- a-InGaZnO<sub>4</sub> at a low density of 5.24 g/cm³, O atom (bonded to 1 In and 2 Ga; 2.38 Å from the defect) at an O vacancy holding one H (charge +1; as H on metal; the missing O was bonded to 2 In, 1 Ga and 1 Zn; nearest metals Ga at 1.8 Å, Zn at 2.0 Å, In at 2.5 Å, In at 3.1 Å and In at 3.7 Å): r²SCAN (remark: such values missed their lab check; a learned potential made the glass) nuclear quadrupole coupling constant C_Q of ¹⁷O 4.25 MHz, quadrupolar asymmetry parameter η<sub>Q</sub> 0.34